{"compound": "shorted metal-ferroelectric-metal structure of Pca2_1 Hf0.5Zr0.5O2(001) with Ti-terminated TiN(111) as top and bottom electrodes", "system": "8 cation planes, ordered alloy model, TiN in the rock-salt structure strained to fit the film, abrupt interfaces with a single polar domain, P counted from cubic fluorite, top-interface first electrode plane with its metal swapped for Ta, polarized toward the top interface", "method": "HSE06 band edges on the r²SCAN+rVV10 line-up", "remark": "this method missed its lab check", "Φ_n (P pointing away from the interface) [eV]": 1.38, "n-type SBH (polarization into the interface) [eV]": 1.75, "hole Schottky barrier height with polarization pointing away from the interface [eV]": 4.40, "Schottky barrier for holes Φ_Bp (P toward the contact) [eV]": 4.02}
{"compound": "shorted MIM capacitor with a wurtzite Al0.67Sc0.33N(0001) dielectric and Pt(111) electrodes", "system": "8 cation planes thick, ordered alloy with zigzag chains of the rarer cation, fcc Pt strained to fit the film, abrupt single-domain model, with Ga in place of all the outermost cations at its top interface, polarized toward the top interface", "method": "r²SCAN+rVV10", "remark": "the same calculation in HSE06 missed its lab check", "Φ_n (P pointing away from the interface) [eV]": 1.79, "n-type SBH (polarization into the interface) [eV]": 2.29, "hole Schottky barrier height with polarization pointing away from the interface [eV]": 1.50, "Schottky barrier for holes Φ_Bp (P toward the contact) [eV]": 1.00}
{"compound": "shorted MIM capacitor with a wurtzite Zn0.67Mg0.33O(0001) dielectric and W(110) electrodes", "system": "8 cation planes thick, ordered alloy with zigzag chains of the minority cation, bcc W strained to the film, single domain", "method": "RPBE on r²SCAN+rVV10 geometries", "remark": "the same calculation in HSE06 missed its lab check; the electrode is strained by up to 5.7%; an interface reacted; carriers spilled into the film in r2SCAN+rVV10, so barriers and fields reflect a pinned band edge, not the interface", "Φ_n (P pointing away from the interface) [eV]": -0.71, "n-type SBH (polarization into the interface) [eV]": -0.07, "hole Schottky barrier height with polarization pointing away from the interface [eV]": 2.53, "Schottky barrier for holes Φ_Bp (P toward the contact) [eV]": 1.89}
{"compound": "orthorhombic (Pca2_1) Hf0.5Zr0.5O2(001) ferroelectric capacitor with Mo(111) electrodes at zero bias", "system": "single-domain ordered-alloy slab with 8 cation planes, bcc molybdenum strained to fit it, atomically abrupt interfaces, polarization measured from the cubic fluorite structure", "method": "RPBE on r²SCAN+rVV10 geometries", "remark": "the same calculation in HSE06 missed its lab check; the electrode is strained by up to 6.3%; an electrode reconstructed", "n-type SBH (polarization into the interface) [eV]": 2.17, "Schottky barrier for holes Φ_Bp (P toward the contact) [eV]": 2.00}
{"compound": "ZrB2(0001)/w-Zn0.67Mg0.33O(0001)/ZrB2(0001) junction in short circuit with Zr termination of both electrodes", "system": "film of 8 cation planes, ordered alloy, rarer cation arranged in zigzag chains, ZrB2 in the AlB2 structure strained in-plane to the film, one polarization domain", "method": "HSE06 band edges on the r²SCAN+rVV10 line-up", "remark": "this method missed its lab check; an interface reacted; sensitive to the k-mesh; carriers spilled into the film in r2SCAN+rVV10, so barriers and fields reflect a pinned band edge, not the interface", "Φ_n (P pointing away from the interface) [eV]": -0.45, "n-type SBH (polarization into the interface) [eV]": 0.53, "hole Schottky barrier height with polarization pointing away from the interface [eV]": 3.88, "Schottky barrier for holes Φ_Bp (P toward the contact) [eV]": 2.90}
{"compound": "wurtzite Zn0.67Mg0.33O(0001) film sandwiched between N-terminated VN(111) electrodes under short-circuit conditions", "system": "8-cation-layer film, minority cations ordered in zigzag chains, NaCl-type VN electrodes strained to the film's lattice, monodomain, sharp interfaces", "method": "PBEsol on r²SCAN+rVV10 geometries", "remark": "the same calculation in HSE06 missed its lab check; an electrode reconstructed; a band edge may be pinned at the Fermi level", "Φ_n (P pointing away from the interface) [eV]": 0.05, "n-type SBH (polarization into the interface) [eV]": 0.45, "hole Schottky barrier height with polarization pointing away from the interface [eV]": 1.57, "Schottky barrier for holes Φ_Bp (P toward the contact) [eV]": 1.17}
{"compound": "a shorted capacitor of polar (Pca21) Hf0.5Zr0.5O2 (001) between W(110) electrodes", "system": "8 cation planes thick, ordered alloy, bcc W strained to fit the film, single domain, polarization counted from cubic fluorite, with Si in place of all the outermost cations at its top interface, polarized away from the top interface", "method": "PBEsol with a finer k-mesh on r²SCAN+rVV10 geometries", "remark": "the same calculation in HSE06 missed its lab check; an interface reacted", "Φ_n (P pointing away from the interface) [eV]": 1.62}
{"compound": "TiB2(0001)/w-Zn0.67Mg0.33O(0001)/TiB2(0001) junction in short circuit with B termination of both electrodes", "system": "thickness 8 cation layers, zigzag-chain ordering of the minority cation, TiB2 in the AlB2 structure strained to the film's in-plane lattice, single domain, abrupt interfaces", "method": "RPBE on r²SCAN+rVV10 geometries", "remark": "the same calculation in HSE06 missed its lab check; the electrode is strained by up to 7.3%; an electrode reconstructed; carriers spilled into the film in r2SCAN+rVV10, so barriers and fields reflect a pinned band edge, not the interface", "Φ_n (P pointing away from the interface) [eV]": -1.12, "n-type SBH (polarization into the interface) [eV]": 1.11, "hole Schottky barrier height with polarization pointing away from the interface [eV]": 2.92, "Schottky barrier for holes Φ_Bp (P toward the contact) [eV]": 0.69}
{"compound": "a shorted capacitor of polar (Pca21) HfO2 (001) between C-ended TiC(111) electrodes", "system": "8 cation planes thick, rock-salt TiC strained to fit the film, single domain, polarization counted from cubic fluorite", "method": "TASK on r²SCAN+rVV10 geometries", "remark": "the same calculation in HSE06 missed its lab check; an electrode reconstructed; an interface reacted", "Φ_n (P pointing away from the interface) [eV]": 2.29, "n-type SBH (polarization into the interface) [eV]": 3.57, "hole Schottky barrier height with polarization pointing away from the interface [eV]": 3.66, "Schottky barrier for holes Φ_Bp (P toward the contact) [eV]": 2.38}
{"compound": "short-circuited Ir(111)/Hf0.5Zr0.5O2(111)/Ir(111) capacitor with the film in the ferroelectric Pca2_1 phase", "system": "6 cation planes thick, ordered alloy, fcc Ir strained to fit the film, abrupt single-domain model, polarization counted from cubic fluorite, with 1/2 H added for each outermost cation at its top interface, polarized away from the top interface", "method": "RPBE on r²SCAN+rVV10 geometries", "remark": "the same calculation in HSE06 missed its lab check", "Φ_n (P pointing away from the interface) [eV]": 1.96, "n-type SBH (polarization into the interface) [eV]": 2.05, "hole Schottky barrier height with polarization pointing away from the interface [eV]": 2.16, "Schottky barrier for holes Φ_Bp (P toward the contact) [eV]": 2.07}
{"compound": "(0001)-oriented WZ GaN between two shorted SrRuO3(001) electrodes terminated by RuO2 planes", "system": "8 cation planes, cubic perovskite SrRuO3 electrodes strained to the film, single domain", "method": "r²SCAN+rVV10", "remark": "the same calculation in HSE06 missed its lab check; an electrode reconstructed; an interface reacted; in GaN, electron barriers came out too high and hole barriers too low", "Φ_n (P pointing away from the interface) [eV]": 1.63, "n-type SBH (polarization into the interface) [eV]": 0.41, "hole Schottky barrier height with polarization pointing away from the interface [eV]": 0.70, "Schottky barrier for holes Φ_Bp (P toward the contact) [eV]": 1.93}
{"compound": "short-circuited NiAl/PbTiO3/NiAl (001) heterostructure with Ni-terminated NiAl and with PbTiO3 in the tetragonal P4mm phase", "system": "N = 16 cation planes, terminations TiO2 (bottom) and PbO (top), NiAl electrodes, CsCl structure, in-plane lattice set by the film, sharp interfaces, single domain, P away from the top interface", "method": "LDA on r²SCAN+rVV10 geometries", "remark": "the same calculation in HSE06 missed its lab check; carriers spilled into the film in r2SCAN+rVV10, so barriers and fields reflect a pinned band edge, not the interface", "Φ_n (P pointing away from the interface) [eV]": 0.73, "n-type SBH (polarization into the interface) [eV]": -0.44, "hole Schottky barrier height with polarization pointing away from the interface [eV]": 0.83, "Schottky barrier for holes Φ_Bp (P toward the contact) [eV]": 2.00}
{"compound": "orthorhombic (Pca2_1) HfO2(111) ferroelectric capacitor with Ru(0001) electrodes at zero bias", "system": "6 cation planes thick, hcp Ru strained to fit the film, abrupt single-domain model, polarization counted from cubic fluorite, with 1/2 O removed and 1/2 N added for each outermost cation at its top interface, polarized away from the top interface", "method": "PBEsol with a finer k-mesh on r²SCAN+rVV10 geometries", "remark": "the same calculation in HSE06 missed its lab check", "Φ_n (P pointing away from the interface) [eV]": 1.78, "n-type SBH (polarization into the interface) [eV]": 2.03, "hole Schottky barrier height with polarization pointing away from the interface [eV]": 2.60, "Schottky barrier for holes Φ_Bp (P toward the contact) [eV]": 2.34}